DFT results

Cl$_{6}$InRb$_{2}$Y [P2$_{1}$/c, monoclinic]
functional: r2SCAN+rVV10
average partial charge on rubidium by Bader partitioning: 0.87 e
average partial charge on yttrium by Bader partitioning: 2.17 e
average partial charge on indium by Bader partitioning: 0.81 e
average partial charge on chlorine by Bader partitioning: -0.79 e

Pt$_{6}$SnY$_{2}$ [C2/m, monoclinic]
functional: r²SCAN
average partial charge on yttrium by Bader partitioning: 1.87 e
average partial charge on platinum by Bader partitioning: -0.76 e
average partial charge on tin by Bader partitioning: 0.86 e

Ta2Se3 [C2/m]
functional: r2SCAN+rVV10
average partial charge on tantalum by Bader partitioning: 1.28 e
average partial charge on selenium by Bader partitioning: -0.85 e

NbRh2Pd [P4/mmm]
functional: r²SCAN
average partial charge on niobium by Bader partitioning: 1.50 e
average partial charge on rhodium by Bader partitioning: -0.51 e
average partial charge on palladium by Bader partitioning: -0.48 e

Cs$_{3}$Sb [P6$_{3}$/mmc, hexagonal]
functional: r2SCAN+rVV10
average partial charge on cesium by Bader partitioning: 0.63 e
average partial charge on antimony by Bader partitioning: -1.90 e

Al$_{4}$Au$_{3}$Si$_{2}$Y$_{2}$ [Cmmm, orthorhombic]
functional: r²SCAN
average partial charge on yttrium by Bader partitioning: 1.73 e
average partial charge on gold by Bader partitioning: -3.21 e
average partial charge on aluminum by Bader partitioning: 1.85 e
average partial charge on silicon by Bader partitioning: -0.62 e

Ga$_{2}$NiO$_{4}$ [R3m, rhombohedral]
functional: r2SCAN+U
average partial charge on nickel by Bader partitioning: 1.31 e
average partial charge on gallium by Bader partitioning: 1.98 e
average partial charge on oxygen by Bader partitioning: -1.32 e

B$_{4}$Be$_{2}$Zr$_{3}$ [C2/m, monoclinic]
functional: r²SCAN
average partial charge on zirconium by Bader partitioning: 1.63 e
average partial charge on beryllium by Bader partitioning: 1.21 e
average partial charge on boron by Bader partitioning: -1.83 e

PdRu$_{2}$Sc$_{4}$Sn [R$\bar{3}$m, rhombohedral]
functional: r²SCAN
average partial charge on scandium by Bader partitioning: 1.52 e
average partial charge on ruthenium by Bader partitioning: -1.69 e
average partial charge on palladium by Bader partitioning: -1.54 e
average partial charge on tin by Bader partitioning: -1.14 e

Zr2Mn3Ni [R-3m]
functional: r²SCAN
average partial charge on zirconium by Bader partitioning: 1.16 e
average partial charge on manganese by Bader partitioning: -0.40 e
average partial charge on nickel by Bader partitioning: -1.14 e

BiNi$_{2}$Sc$_{2}$ [P4/mbm, tetragonal]
functional: r²SCAN
average partial charge on scandium by Bader partitioning: 1.50 e
average partial charge on nickel by Bader partitioning: -1.14 e
average partial charge on bismuth by Bader partitioning: -0.72 e

Be2B24C [C222]
functional: r²SCAN
average partial charge on beryllium by Bader partitioning: 1.70 e
average partial charge on boron by Bader partitioning: -0.03 e
average partial charge on carbon by Bader partitioning: -2.58 e